First-principles data

[MPB, on r2SCAN+rVV10 with the gap of HSE06] Cd1 Ge1 Rb2 Te4 (space group I-42m) (remark: the shortest wavelength that was tried): shortest wavelength with anomalous dispersion in a waveguide = 1059 nm
[MPB, on r2SCAN with the gap of HSE06] Bi4 O11 Ta2 (space group P-1): shortest wavelength with anomalous dispersion in a waveguide = 631 nm